Calculated properties

The W_In defect in monoclinic InGaZnO4 (indium gallium zinc oxide) (P2/m, monoclinic) (with its cations ordered, in its lowest form at each charge) was studied in HSE06 (remark: a doubtful state; not checked against measurements), where its trace of the relaxation volume tensor for q = +3, E_F at the VBM equals 10.9 Å³, its charge-state +3 relaxation volume, Fermi level pinned to the conduction band edge equals 22.0 Å³, its change in formation energy per unit tensile biaxial strain in the (001) plane for charge state +3 with the Fermi level at the valence band maximum equals 262 meV/% and its rate of change of formation energy with axial tensile strain, stress applied along [100] only, charge +3, electron chemical potential at the valence band maximum equals 13 meV/%.

Within transition-state theory on r2SCAN+rVV10, the reaction O-[C3H9Si]* + MoO2Br2 → O-MoOBr2(O[C3H9Si])* at a full inhibitor layer of (dimethylamino)trimethylsilane (bound by SiMe3(NMe2) + H* → SiC3H9* + C2H7N; 2.8 per nm²) on amorphous SiO2 with 4.1 OH per nm² (1.45 nm² cell, gas at 10 Pa) (remark: not checked against measurements; one patch of a glass that a learned potential made; the product can fall back, so it assumes a further step that takes 1 s; the slab has a lower form; with estimated vibrations) is found to have a log10(net TOF / s⁻¹) at 250 °C, without competing reactions of -12.3, a log10(net TOF / s⁻¹) at 400 °C, without competing reactions of -11.9 and a log10(net TOF / s⁻¹) at 550 °C, without competing reactions of -12.3.